{"formula": "SrRa3Po4", "sg": "Cmmm", "xc": "r²SCAN shifted to the HSE06 gap + SOC", "refractive index at 589 nm (along a)": 3.06, "refractive index at 589 nm (along b)": 3.03, "refractive index at 589 nm (along c)": 3.04}
{"formula": "TlYTe2 (thallium yttrium telluride)", "sg": "R-3m", "xc": "r²SCAN+rVV10 shifted to the HSE06 gap", "refractive index at 589 nm (across c)": 3.34, "refractive index at 589 nm (along c)": 3.43}
{"formula": "LiBaF4 (lithium barium fluoride)", "sg": "P-1", "xc": "r²SCAN shifted to the HSE06 gap", "refractive index at 589 nm (at 47° from c)": 1.47, "refractive index at 589 nm (at 40° from b)": 1.77, "refractive index at 589 nm (at 35° from a)": 1.86}
{"formula": "NaCaGeO3(OH)", "sg": "P21", "xc": "r²SCAN shifted to the HSE06 gap", "refractive index at 589 nm (at 31° from a)": 1.65, "refractive index at 589 nm (along b)": 1.65, "refractive index at 589 nm (at 57° from c)": 1.70}